First-principles data

W occupying an Al site at the coincidence-site-lattice Σ9 (221)[1-10] symmetric tilt boundary in CsCl-type RuAl, one solute atom per 0.80 nm² by r2SCAN (remark: not checked against measurements) => min E_seg vs. substitutional solute in bulk RuAl (E_seg < 0: segregation favored) 0.39 eV